DFT results

Sc-Pd-Sn compound ScPdSn (F4̄3m) by r2SCAN meta-GGA → shear modulus 34 GPa, Young's modulus 91 GPa
RbReO4 (Pbcn), (010) surface by r2SCAN+rVV10 → surface energy 0.19 J/m2
PbCu₄Au₃O₁₂ (lead copper gold oxide) (P2) by r2SCAN meta-GGA → magnetic moment 0.00 μB/atom
CrCl₂F (Immm) by r2SCAN+U+rVV10 → exfoliation energy 13.8 meV/Å²
ZnGa₂SnAs₄ (zinc gallium tin arsenide) (I4̄2m) by r2SCAN meta-GGA → density 5.39 g/cm³, energy above competing phases 5 meV/atom, cohesive energy 3.09 eV/atom
CdHg₈PbTl₂Rb₄S₁₆ (P1) by r2SCAN+rVV10 → magnetic moment 0.00 μB/atom
Rb₂SeS₄ (C2) by HSE06+D3 → volume 30.6 Å³/atom
In8As7P (F-43m), interstitial H by the study of a defect (r2SCAN+rVV10, against HSE06's band edges) → defect's formation energy in mid-gap, under the growth that favours it 1.28 eV